ordered Ta$_{0.5}$Nb$_{0.5}$N [P$\bar{6}$m2] | PET-OMAD-S (machine-learned potential) | relative energy vs. the Amm2 ordering with 58% heteroatomic pairs 0.832 meV atom⁻¹
cadmium(II) bromide (CdBr$_{2}$), 2D slab, under an in-plane biaxial strain of -0.75% | r2SCAN | valence band maximum below the vacuum level 7.59 eV
calcite-type AlBO3 [R-3c] | PBEsol | calculated band gap 5.76 eV
ordered AlP$_{0.5}$Sb$_{0.5}$ [P$\bar{4}$m2] | PET-MAD-S 1.6 (machine-learned potential) (remark: without LO-TO splitting) | highest optical phonon frequency at Γ 379 cm^-1
TiWSi$_{4}$ [F222] | RPBE | cell volume per atom 14.0 Å³ per atom
Ta$_{2}$Ru$_{3}$Al$_{3}$ [Pmmm], keeping the Ta$_{2}$Ru$_{3}$Co$_{3}$ lattice | PBE+rVV10L | electronic density of states near the Fermi level (within about 0.2 eV) 0.701 states/eV per atom
BaAu$_{5}$ [P6/mmm] | PET-OMAD-S (machine-learned potential) | formation energy -0.42 eV/atom
ordered Ge$_{0.7}$Si$_{0.3}$ [Imm2] | PBE | calculated E$_{g}$^dir 0.855 eV
TiTaCo$_{6}$ [P4/mmm], [110], [001] shear strain component = +3.38% | r2SCAN | electronic density of states near the Fermi level (within about 0.2 eV) 0.805 states/eV per atom | energy relative to the unstrained structure 7.419 meV atom⁻¹ | τ 6.157 GPa
ordered W$_{0.5}$Mo$_{0.5}$S$_{3}$ [P2$_{1}$] | r2SCAN | calculated band gap 1.18 eV
isoferroplatinum (FePt$_{3}$) | optB88-vdW (remark: not the ground state) | electronic density of states near the Fermi level (within about 0.2 eV) 1.140 states/eV per atom | ⟨v$_{F}$⟩ 2.863 10⁵ m/s | spin polarization P close to the Fermi level -44.00 % | largest atomic spin magnetic moment 3.213 μB; vs experimental value: ordered moment = 3.3 μB (for Fe)
ReMnAl$_{2}$Ge$_{2}$ [P$\bar{4}$m2] | PBEsol | magnetic moment per atom 0.45 Bohr magnetons per atom